Simulation summary

reaction GeBr₃I⁺(g) → GeBr₂I⁺(g) + Br(g)
functional: ωB97M-V//ωB97X-D3(BJ)
remark: not checked against measurements
0 K dissociation energy: 1.16 eV

interstitial O near the a-SiO₂/a-InGaZnO₄ interface, 1.6 Å inside a-SiO₂ from interface 2, coordinated by 2 O (q = +2) or 2 Si (q = -2)
functional: HSE06
remark: one site in one model; a metastable level; the defect moves or rebonds away from this site; not converged with the cell's size; this method missed its lab check
defect level (0/-1) above E_V of a-InGaZnO₄: 2.48 eV
trap depth below the conduction band of amorphous InGaZnO₄, 0/-1 transition: 0.14 eV
defect level (0/-1) above E_V of a-SiO₂: 3.53 eV
trap depth below the conduction band of amorphous SiO₂, 0/-1 transition: 3.94 eV
defect level (-1/-2) above E_V of a-InGaZnO₄: 1.88 eV
trap depth below the conduction band of amorphous InGaZnO₄, -1/-2 transition: 0.74 eV

the gas-phase dissociative ionization e⁻ + TeHMe → TeH⁺ + CH3 + 2 e⁻
functional: CCSD(T)//ωB97X-D3(BJ)
remark: not checked against measurements
minimum energy thermochemically required for the reaction at 0 K: 11.17 eV

low-density non-crystalline InGaZnO₄ (mass density 5.53 g/cm³), O atom (bonded to 3 In and 1 Zn at 1.91 to 2.52 Å), defect-free quenched configuration #6
functional: r2SCAN
remark: such values missed their lab check; a learned potential made the glass
¹⁷O NMR quadrupolar coupling parameter C_Q: 3.83 MHz
EFG tensor asymmetry: 0.24

bare ruthenium(0001), reaction Hf(NMe2)4 → Hf(NMe2)3* + NMe2* (Hf(NMe2)4 = tetrakis(dimethylamido)hafnium) at a full inhibitor layer of CF3COOH (bound by CF3COOH → C2O2F3* + ½ H2; 6.3 per nm²), surface cell area 1.57 nm², p = 10 Pa
functional: transition-state theory on r2SCAN+rVV10
remark: not checked against measurements; from a constrained structure, not a true saddle; the adsorbed precursor is ionized, so this holds only at about one per cell; the final products' energy is unknown; the inhibitors move aside, over an unknown barrier; with estimated vibrations
log10 of the net turnover frequency in s⁻¹ at 150 °C, neglecting competing reactions: -64.6
log10 of the net turnover frequency in s⁻¹ at 250 °C, neglecting competing reactions: -53.5
log10 of the net turnover frequency in s⁻¹ at 350 °C, neglecting competing reactions: -46.0

(CH₃)₂NNH₂* dissociation to N(CH₃)₂* + NH₂* on β-Mo₂N(001) (Mo/N termination)
functional: optB88-vdW//rev-vdW-DF2
remark: the same calculation in rev-vdW-DF2 missed its lab check
forward activation barrier from the adsorbed reactant: 0.17 eV
transition-state level on the energy profile, with the gas-phase reactant as zero: -1.73 eV

GaAs, Pb-on-Ga substitution (Pb_Ga), defect charge +1, concentration 1e20 cm⁻³, carrier-phonon scattering not included
functional: HSE06 (partly with r2SCAN force constants) + T-matrix and Boltzmann transport
remark: the same calculation in r2SCAN missed its lab check on dopants that give free carriers; the defect's scattering is probably a little low; from a small supercell, whose images affect the defect strongly
average defect scattering rate of 0.5 THz phonons from the force-constant difference alone: 0.0036 ns⁻¹
average defect scattering rate of 1 THz phonons from the force-constant difference alone: 0.079 ns⁻¹
average defect scattering rate of 1.5 THz phonons from the force-constant difference alone: 0.73 ns⁻¹
average defect scattering rate of 2 THz phonons from the force-constant difference alone: 14 ns⁻¹
average defect scattering rate of 3 THz phonons from the force-constant difference alone: 14 ns⁻¹
average defect scattering rate of 4 THz phonons from the force-constant difference alone: 0.39 ns⁻¹

Si(100)-(2×1):OH,H with one OH and one H per dimer and the OH groups aligned along one side of the row, reaction O-H* + HfCl4 → O-HfCl3* + HCl (first ligand exchange), in-plane supercell area 1.18 nm²
functional: transition-state theory on HSE06-D3(BJ)//r2SCAN+rVV10
remark: r2SCAN+rVV10 missed its lab check on barriers
log k (base 10, s⁻¹) referenced to the adsorbed state, T = 100 °C: 3.9
log k (base 10, s⁻¹) referenced to the adsorbed state, T = 200 °C: 5.8
log k (base 10, s⁻¹) referenced to the adsorbed state, T = 300 °C: 7.0
log k (base 10, s⁻¹) referenced to the adsorbed state, T = 400 °C: 7.9